Calculated properties

[r2SCAN+rVV10] (100) YNi2Sb2 surface [P4/nmm], d_slab = 6.5 Å: surface energy = 1.05 J/m²
[r2SCAN meta-GGA] NiCu, film, in (001) orientation,, around 12 angstroms thick, outermost copper swapped out for silver: density of states within about 0.2 eV of the Fermi level = 0.967 states/eV per atom, spin polarisation near the Fermi level = -64.33 %, largest spin moment on one atom = 0.470 μB
[DFT-LDA] Pt2NiZn [I4/mmm]: net moment = 0.23 μB per atom
[WC] Nb4InC2O [P-6m2]: density of states within about 0.4 eV of the Fermi level = 0.450 states/eV per atom
[HSEsol+SOC] (100) CdTe surface [Pmmn], d_slab = 11.5 Å: electron affinity = 3.87 eV [experiment: CdTe (F-43m): electron affinity 4.28 eV (p-type)]
[DFT-LDA] Sc3CoIn [P63/mmc], substitutional Ni on the Co site, 1 out of 6: density of states within about 0.4 eV of the Fermi level = 0.890 states/eV per atom
[DFT (PBEsol)] (10-10) Ba2LaAg6 surface [P6/mmm], d_slab = 7.2 Å (remark: doubtful): density of states within about 0.2 eV of the Fermi level = 0.704 states/eV per atom
[r2SCAN meta-GGA] Ba2SrCaTe4 [P2/m] (remark: doubtful): mean electron mass = 0.38 electron masses